First-principles data

β-Ga2O3, N_O–Li_i complex, charge +1, spin 1/2, on the O site with 3 Ga at a mean 1.87 Å, about C1 symmetry, nucleus: Ga with 4 O at 1.82 to 1.88 Å, 3.41 Å from the atom with the most spin
functional: DD-PBE0 on HSE06 geometries
e²qQ/h for ⁶⁹Ga: 17.8 MHz
local spin population from Voronoi analysis: -0.001 electrons

wurtzite GaN (P63mc), Ca on Ga's site next to Mn on Ga's site, charge 0, spin 3/2, about Cs symmetry, nucleus: Ga with 4 N at 1.92 to 1.97 Å, 3.23 Å from the atom with the most spin, mean of 2 alike
functional: PBEsol on HSE06 geometries
remark: the sign means little, as η is near 1
e²qQ/h for ⁶⁹Ga: 15.8 MHz